Task: estimate the LDA result for a (101)-oriented Pu$_2$Pd$_2$In surface (#127) (3.5 Å film) (remark: not the ground state).
Answer: magnetization M 2.4 μ_B/atom

Q: What does r2SCAN give for Ta$_4$CoSi (#124)?
A: The average DOS within approximately ±0.4 eV of the Fermi level is 0.701 states/eV per atom.

Q: What does r2SCAN give for the (010) surface of CaLaNiCu (Amm2) (7.9 Å film)?
A: The average DOS within approximately ±0.2 eV of the Fermi level is 0.866 states/eV per atom.

Q: What does HSE06 give for a Br dopant on a Cl site in Cs$_2$CdSnCl$_6$ (#225) (1 in 18) (remark: doubtful: it includes the strain energy of another functional's geometry)?
A: The substitutional energy is 0.3 eV.

Q: What does r2SCAN give for a (100) film of MgBiS2Br (about 13 Å thick (on the ordered crystal's own axes))?
A: The E$_{vac}$ − E$_{VBM}$ is 5.4 eV.

Q: What does LDA give for a (110)-oriented Ru$_4$RhPt$_3$ surface (#99) (7.6 Å film) (remark: doubtful: it includes the strain energy of another functional's geometry)?
A: The surface energy γ is 3.3 J/m2.

Q: What does PBEsol give for W substituting for Pd in PdAl2 (Fm-3m) (1 in 16) (remark: doubtful)?
A: The substitutional energy is 4.0 eV.

Q: What does SOGGA11 give for an Au dopant on a Cd site in chalcopyrite CdSnP$_2$ (1 in 8) (remark: doubtful: it includes the strain energy of another functional's geometry)?
A: The substitutional energy is 1.0 eV.

Task: estimate the r2SCAN result for a vanadium dopant on a Zr site in Ba$_2$ZrPdO$_6$ (#225) (1 in 4).
Answer: lattice parameter along the a axis 8.150 Å, average nearest-neighbor distance at the 6-coordinate dopant site 1.918 Å and relative variation of the volume per atom -1.469 %

Q: What does HSE06 give for Ag substituting for Au in La3Au3Sb4 (I-43d) (1 in 12) (remark: doubtful: it includes the strain energy of another functional's geometry)?
A: The substitutional energy is 0.6 eV.

Task: estimate the BEEF-vdW result for a (110)-oriented ScHfIrCo surface (#216) (9.0 Å film).
Answer: E$_{vac}$ − E$_F$ 4.3 eV

Task: estimate the r2SCAN result for neutral Pd on the Zn site in PdCuZn$_2$ (#225) (32-atom cell).
Answer: average outward relaxation of the first-neighbor shell around the defect 0.075 Å and maximum change in position of a host atom 0.111 Å

Q: What does PET-OMat-S (machine-learned potential) give for the (010) surface of Zr2CoGa (P21/m) (3.7 Å film)?
A: The surface energy γ is 1.6 J/m2.

Q: What does r2SCAN give for a Mn dopant on a P site in AgCu$_2$PS$_4$ (#31) (1 in 4)?
A: The total magnetic moment per cell is 2 μ_B and the maximum atom-resolved spin moment is 2.711 μ_B.

Q: What does AM05 give for L12 TiPt$_3$?
A: The average DOS within approximately ±0.4 eV of the Fermi level is 0.803 states/eV per atom.

Q: What does MACE-MPA-0 (machine-learned potential) give for Ni$_4$Cu$_3$ (#139) (remark: without LO-TO splitting)?
A: The highest Γ-point phonon frequency is 261 cm-1.

Task: estimate the r2SCAN result for a (100)-oriented Ti$_4$NO surface (#109) (10.4 Å film).
Answer: E$_{vac}$ − E$_F$ 3.6 eV

Task: estimate the r2SCAN result for a Ga dopant on a Ta site in TaB$_2$ (#164) (1 in 18).
Answer: average DOS within approximately ±0.4 eV of the Fermi level 0.307 states/eV per atom

Q: What does PBEsol give for TiW$_2$NbO$_8$ (#44)?
A: The average DOS within approximately ±0.4 eV of the Fermi level is 0.450 states/eV per atom, the Hill-averaged shear modulus G$_H$ is 107.8 GPa, the Hill Young's modulus E$_H$ is 284.4 GPa, the Hill-averaged Poisson ratio is 0.319, the v$_L$ (polycrystal) is 7.148 km/s and the S-wave velocity of the polycrystalline material is 3.684 km/s.

Q: What does SevenNet-0 (machine-learned potential) give for a (100)-oriented La$_2$AgCu surface (#31) (7.0 Å film)?
A: The surface energy γ is 0.6 J/m2.

Task: estimate the LDA result for a neutral Ni vacancy (15-fold site) in Ni$_2$B (#62) (24-atom cell).
Answer: average DOS within approximately ±0.4 eV of the Fermi level 0.554 states/eV per atom

Q: What does PBEsol give for a Ge dopant on a Bi site in Bi$_6$TeO$_{12}$ (#148) (8.33% Ge)?
A: The calculated maximum bandgap in the neighbourhood of the Fermi energy is 1.099 eV and the calculated E$_{gap}$ (HOMO-LUMO) is 0.141 eV.

Task: estimate the PBEsol result for the (100) surface of Ni2CuIn (I4/mmm) (3.8 Å film).
Answer: average DOS within approximately ±0.2 eV of the Fermi level 0.856 states/eV per atom

Q: What does HSE06 give for the (101) surface of BaRuP (P4/nmm) (14.9 Å film)?
A: The calculated band-gap energy is 0.0 eV.